Q: What does RPBE on rescaled PBEsol geometries give for the solute element Mn at the (111)-oriented free surface of cubic copper (Cu) [Fm-3m, no. 225] (Mn_ad bound to the close-packed B-step with a triangular microfacet, one adatom per 7.6 Å step length, non-reconstructed (332) vicinal slab, 11.7 Å terraces)?
A: The Mn magnetic moment is 4.2 Bohr magnetons.